LiZnAlTeO6 [Pna21] by r2SCAN → bulk modulus 135 GPa
sodium teflate [P1] by r²SCAN+rVV10 → bulk modulus 19 GPa
NaGdRu₃Si₃ [P4/nmm] by r2SCAN → bulk modulus 94 GPa
GdSAt [Pmmn] by r²SCAN+rVV10 → bulk modulus 21 GPa
Hg3IrBr9 [P-3] by r²SCAN+rVV10 → bulk modulus 18 GPa
Ir₃₂ZnAl₃₁ [Im3̄m] by r2SCAN → bulk modulus 252 GPa
BeCoAlO₄ [Pnma] by r2SCAN → bulk modulus 240 GPa
NiAl2GeO6 [R3] by r²SCAN+U → bulk modulus 238 GPa
Sc₁₀C₃O₈ [P1̄] by r2SCAN → bulk modulus 168 GPa
TiMoB₂ [Amm2] by r2SCAN → bulk modulus 276 GPa
MnIrTe₄ [P3̄m1] by PBEsol → bulk modulus 52 GPa
Lu₇AgGe₄O₂₀ [P1] by r2SCAN → bulk modulus 92 GPa
CuHf₂Ge₂Se₆ [Pmn2₁] by r²SCAN+D4 → bulk modulus 33 GPa
TiTa₃S₆ [P6₃22] by r²SCAN+rVV10 → bulk modulus 106 GPa
InSn₂Bi [Pmmn] by r²SCAN+rVV10 → bulk modulus 54 GPa
HgZn₆O₇ [C2] by r²SCAN+rVV10 → bulk modulus 118 GPa
FeTi4Sn3O16 [C2/m] by r²SCAN+U → bulk modulus 207 GPa
RbSc(CO3)2 [R-3] by r2SCAN → bulk modulus 47 GPa
In₄Al₄SbAs₇ [P222₁] by r²SCAN+rVV10 → bulk modulus 66 GPa
CsLa₂SbTe₂ [P3̄m1] by r²SCAN+rVV10 → bulk modulus 35 GPa
BaLa2SnOSe [P4/nmm] by r²SCAN+rVV10 → bulk modulus 57 GPa
LaTiSbO6 [P2/m] by r2SCAN → bulk modulus 144 GPa
YCr7Sn8TaAs7O48 [Cmm2] by r²SCAN+U → bulk modulus 216 GPa
pyrochlore Tl₂Ru₂O₇ by r2SCAN → bulk modulus 170 GPa